Task: estimate the r2SCAN with HSE06 band edges result for a chlorine-on-oxygen substitution in Hf3O3N2 (Cm) (site 2a at 0.91 0 0.82, in the growth that favours it most).
Answer: formation energy with Fermi level in mid gap 1.34 eV

Q: What does r2SCAN meta-GGA give for Os-189 Mossbauer data on RhOsEuB2 (F222)?
A: The quadrupole coupling (Os) is 24.43 mm/s, the field gradient Vzz (Os) is 34.3 ×10²¹ V/m² and the field gradient's asymmetry (Os) is 0.15.